* α-cristobalite SiO2(101) slab bearing 4.9 single silanols (≡Si-OH) per square nanometer of surface, band of the O-H stretch of weakly hydrogen-bonded OH bonded to Si (the 2nd highest in wavenumber of 3 such; one mode per cell) at the reacting site after the step O-H* + HfI4 → O-HfI3* + HI, simulation cell of 1.6 nm²: r2SCAN+rVV10 (remark: not checked against measurements; the product may have lower forms) IR band intensity per simulation cell (electric field along the surface normal) 130 km/mol